Computed values

At the DFT (PBEsol) level, Ti substituting for Ta (next to 8 Mo and 6 Ta) in Ta3Mo5 (I4mm) (1 in 12) shows a density of states within about 0.4 eV of the Fermi level of 0.561 states/eV per atom.
According to DFT (r2SCAN), the V_Mg× defect (site 4 of 5) in Mg12RhIn3 (P4/mmm, no. 123) (32-atom supercell) has a mean outward shift of the defect site's first shell of neighbours of -0.117 Å and a largest shift of a host atom of 0.643 Å.
According to r2SCAN+D3(BJ), a 2D sheet of PtTa2S4Se2 (C2/m, no. 12) (1-layer-thick film) has a density of states within about 0.2 eV of the Fermi level of 0.153 states/eV per atom.
At the DFT (PBEsol) level, the H_i× defect in CsVS2O8 (P-3, no. 147) (36-atom supercell) shows a net spin moment of the cell of 7 μB and a largest spin moment on one atom of 1.849 μB.
At the DFT (r2SCAN) level, the (101) facet of Nb5Se4 (I4/m, no. 87) (12.9 Å thin film) shows a work function of 3.8 eV.
At the r2SCAN+rVV10 level, the Fe_Te defect in TeO2 (C2/c, no. 15) (1 out of 8) (remark: doubtful) shows a substitution energy of 0.6 eV.
At the r2SCAN+SOC level, the (10-10) facet of Zr3RuZn2 (P-3m1, no. 164) (15.9 Å thin film) (remark: doubtful: it includes the strain energy of another functional's geometry) shows a surface energy of 1.8 J/m².
At the hybrid DFT (HSE06) level, NiCuAl2 (R3m, no. 160) (remark: doubtful: it includes the strain energy of another functional's geometry) shows an energy of formation of -0.1 eV per atom.
According to r2SCAN+rVV10, ZrPt7Si2 (I4/mmm, no. 139) (remark: doubtful: it includes the strain energy of another functional's geometry) has an energy of formation of -0.9 eV per atom.
According to HSE12, AgAlO2 (Pna21) has a theoretical widest gap near the Fermi level of 2.868 eV and a theoretical gap between filled and empty levels of 2.868 eV. Experiment gives it a band gap of 2.95 eV (orthorhombic β).
According to DFT (r2SCAN), K7NaO4 (Imm2, no. 44) has a mean electron mass of 0.41 electron masses.
At the DFT (PBEsol) level, Li2CuSbS4 (Pc) shows an energy of formation of -0.7 eV per atom.
At the HSEsol level, the (11-20) surface of MgCd2STe2 (P3m1) (8.8 Å film) shows a theoretical band gap of 2.4 eV.
At the SevenNet-l3i5 (machine-learned potential) level, Hf2WSi2 (P4/mbm) (remark: without LO-TO splitting) shows a top optical phonon of 407 cm⁻¹.
At the SOGGA level, the V_Sn× defect in MgCu2SnSe4 (I-42m, no. 121) (32-atom supercell) (remark: doubtful: the moment doesn't fit the electron count, so bands are partly filled on this k-mesh) shows a theoretical gap between filled and empty levels of 0.000 eV.
According to DFT-LDA, TiNb3Al12 (Im-3m) (remark: doubtful: it includes the strain energy of another functional's geometry) has an energy of mixing from TiAl3 and NbAl3 in the Pm-3m structure of -0.148 meV/atom.
At the rMS-RPBEl level, LiCdInSe3 (Cm, no. 8) (remark: doubtful: it includes the strain energy of another functional's geometry) shows an energy of formation of -0.7 eV per atom.
According to DFT (r2SCAN), the Zn_Cu defect in Cu2HgSnTe4 (I-42m, no. 121) (1 out of 8) has a substitution energy of -0.2 eV.
At the GW (G0W0 from r2SCAN) level, the (11-20) facet of TlO3Cl (R3m, no. 160) (8.9 Å thin film) shows a theoretical smallest direct gap of 7.077 eV.
According to DFT (PBEsol), a (100) slab of Sr6MgAg (~9 Å thick ({110} of the parent tetragonal lattice), outermost Mg replaced by Cd) has a work function of 2.7 eV.
At the HSE06+D3(BJ) level, a sheet of PtSn2Nb2S10 (Cm) (1 layer) shows a theoretical band gap of 0.3 eV.
At the hybrid DFT (HSE06) level, the V_O× defect (next to 2 Mg and 2 Zr) in Mg2ZrO4 (C2/m, no. 12) (42-atom supercell) shows a mean outward shift of the defect site's first shell of neighbours of 0.010 Å and a largest shift of a host atom of 0.182 Å.
According to DFT (r2SCAN), the (110) surface of ZrInSn2 (P4/mmm) (5.5 Å film) has a work function of 4.3 eV.
According to DFT (r2SCAN), VMo (Pm-3m) has a volume of 14 Å³ per atom.